Computed values

crystal & system & theory & remark & BE(Ta 4f7/2) relative to E$_{vac}$ of the surface prior to adsorption (single-line experimental calibration) [eV] \\
\hline
fluorinated ($\bar{1}$11) facet of m-HfO$_2$ (θ_F = 18.3 nm⁻²) & Ta atom (bonded to 5 N) of intact adsorbed Ta(NMe2)5, surface concentration Γ = 0.76 nm⁻² & r2SCAN ΔSCF on r2SCAN+rVV10 geometries & its lab check passed, but had no case like this; the surface is metastable, as it has a lower form; its calibration, in a metal, may not carry over; a bond of the surface opens; less sure for a transition metal in a compound & 32.86 \\
dimerized Si(100) (2×1) fully covered by OH/H pairs, one per dimer, with the OH groups in line along one side of the row & Ta atom (bonded to 5 F, and to O of the surface) of intact adsorbed TaF5, surface concentration Γ = 0.85 nm⁻² & HSE06 ΔSCF on r2SCAN+rVV10 geometries & its lab check passed, but had no case like this; the surface is metastable, as it has a lower form; its calibration, in a metal, may not carry over; less sure, as electrons probably drifted into a level that the hole pulls down; less sure for a transition metal in a compound & 32.52 \\